We ran r2SCAN meta-GGA on Mg substituting for Co in La2CoAlO6 (R-3) (1 in 4) and found that its unit-cell parameter a is 5.469 Å, its c lattice constant is 13.18 Å, its doped-site bond distance d_avg, averaged over the 6 nearest neighbours is 2.036 Å and its ΔV/V (per-atom volumes) is 4.334 %. When Ta replacing Ti (8-fold site) in tetragonal Ti4WRu3 (#123) (substitution level 1/16) is calculated with r2SCAN meta-GGA, the unit-cell parameter a is 3.083 Å, the c lattice constant is 12.53 Å, the doped-site bond distance d_avg, averaged over the 8 nearest neighbours is 2.672 Å and the ΔV/V (per-atom volumes) is 0.646 %. When Ru replacing Y in B1 YN (6.25% Ru substitution) is calculated with r2SCAN meta-GGA, the unit-cell parameter a is 4.851 Å, the doped-site bond distance d_avg, averaged over the 6 nearest neighbours is 2.376 Å and the ΔV/V (per-atom volumes) is -2.744 %. When Sb replacing Nb (5-fold site) in orthorhombic BaNb4O6 (#65) (substitution level 1/12) is calculated with r2SCAN meta-GGA, the unit-cell parameter a is 5.979 Å, the unit cell dimension b is 5.968 Å, the c lattice constant is 8.285 Å, the doped-site bond distance d_avg, averaged over the 5 nearest neighbours is 2.211 Å and the ΔV/V (per-atom volumes) is 2.379 %. We ran r2SCAN meta-GGA on orthorhombic Ni4ZnO5 (#71) (remark: not the ground state) and found that its unit-cell parameter a is 2.974 Å, its unit cell dimension b is 4.197 Å, its c lattice constant is 14.86 Å, its theoretical density is 6.806 g cm⁻³, its mean distance to the closest neighbouring atom is 2.086 Å and its shortest nearest-neighbor distance is 2.081 Å. We ran r2SCAN meta-GGA on ScZrSi (P31m) and found that its unit-cell parameter a is 7.358 Å and its c lattice constant is 3.769 Å. When Ge5Si (P21) is calculated with r2SCAN meta-GGA, the unit-cell parameter a is 3.962 Å, the unit cell dimension b is 6.553 Å and the c lattice constant is 10.48 Å. When tetragonal Y4ScP5 (#87) is calculated with r2SCAN meta-GGA, the unit-cell parameter a is 8.873 Å and the c lattice constant is 5.625 Å. When rhombohedral ordered In0.2Al0.8As0.2Sb0.8 (#160) is calculated with r2SCAN meta-GGA, the unit-cell parameter a is 4.352 Å and the c lattice constant is 53.37 Å. When monoclinic Sr3Ga2Al2 (#12) is calculated with r2SCAN meta-GGA, the unit-cell parameter a is 12.11 Å, the unit cell dimension b is 4.440 Å and the c lattice constant is 8.640 Å. We ran GGA-PBEsol on rhombohedral K5CuSb2 (#166) and found that its unit-cell parameter a is 5.890 Å, its c lattice constant is 27.85 Å, its theoretical density is 2.992 g cm⁻³, its mean distance to the closest neighbouring atom is 3.135 Å and its shortest nearest-neighbor distance is 2.469 Å. We ran r2SCAN meta-GGA on Al replacing Zn (site 1 of 3) in monoclinic ordered Mg0.5Zn0.5S0.5Se0.5 (#8) (substitution level 1/9) and found that its unit-cell parameter a is 14.74 Å, its unit cell dimension b is 4.063 Å, its c lattice constant is 9.527 Å, its doped-site bond distance d_avg, averaged over the 4 nearest neighbours is 2.389 Å and its ΔV/V (per-atom volumes) is 0.930 %. When In substituting for Te in Te (Pm-3m) (1 in 64) is calculated with r2SCAN meta-GGA, the unit-cell parameter a is 3.188 Å and the ΔV/V (per-atom volumes) is -0.248 %. When Pb substituting for Sn in Be2Sn2P3As (C2) (1 in 12) is calculated with HSE06 hybrid DFT, the unit-cell parameter a is 12.23 Å, the unit cell dimension b is 5.453 Å, the c lattice constant is 5.451 Å, the doped-site bond distance d_avg, averaged over the 4 nearest neighbours is 2.607 Å and the ΔV/V (per-atom volumes) is 0.521 %. When cubic Cs2NaInH6 (#225) is calculated with r2SCAN meta-GGA, the unit-cell parameter a is 8.855 Å. When Pt replacing Ir in cubic TiIrCuAl (#216) (substitution level 1/8) is calculated with r2SCAN meta-GGA, the unit-cell parameter a is 6.068 Å, the doped-site bond distance d_avg, averaged over the 8 nearest neighbours is 2.643 Å and the ΔV/V (per-atom volumes) is 0.349 %. When In replacing Ga in orthorhombic YRhGa (#62) (substitution level 1/8) is calculated with r2SCAN meta-GGA, the unit-cell parameter a is 6.824 Å, the unit cell dimension b is 4.314 Å, the c lattice constant is 7.794 Å, the doped-site bond distance d_avg, averaged over the 4 nearest neighbours is 2.721 Å and the ΔV/V (per-atom volumes) is 1.548 %. When anatase-type SnO2 is calculated with r2SCAN meta-GGA, the unit-cell parameter a is 4.005 Å and the c lattice constant is 10.23 Å. We ran r2SCAN meta-GGA on Al replacing Ge in tetragonal Ge2SiN4 (#122) (12.5% Al substitution) and found that its unit-cell parameter a is 6.733 Å, its c lattice constant is 6.608 Å, its doped-site bond distance d_avg, averaged over the 4 nearest neighbours is 1.862 Å and its ΔV/V (per-atom volumes) is 0.132 %. We ran GGA-PBEsol on Pt replacing Ti (site 1 of 2) in orthorhombic BaTiO3 (#20) (substitution level 1/6) and found that its unit-cell parameter a is 5.701 Å, its unit cell dimension b is 9.871 Å, its c lattice constant is 13.87 Å, its doped-site bond distance d_avg, averaged over the 6 nearest neighbours is 2.004 Å and its ΔV/V (per-atom volumes) is -0.065 %. We ran r2SCAN meta-GGA on Pd substituting for Cr in Cr3Si (Pm-3n) (1 in 24) and found that its unit-cell parameter a is 4.501 Å, its doped-site bond distance d_avg, averaged over the 14 nearest neighbours is 2.657 Å and its ΔV/V (per-atom volumes) is 1.401 %. When Br replacing Se (site 4 of 4) in hexagonal AlSe (#186) (substitution level 1/24) is calculated with r2SCAN+D3(BJ), the unit-cell parameter a is 3.734 Å, the c lattice constant is 32.92 Å, the doped-site bond distance d_avg, averaged over the 3 nearest neighbours is 2.646 Å and the ΔV/V (per-atom volumes) is -0.222 %. We ran r2SCAN meta-GGA on tetragonal YGaAl2 (#123) and found that its unit-cell parameter a is 4.225 Å and its c lattice constant is 4.261 Å. We ran r2SCAN meta-GGA on monoclinic Zn3AsCl3 (#6) and found that its unit-cell parameter a is 6.548 Å, its unit cell dimension b is 4.035 Å and its c lattice constant is 6.730 Å.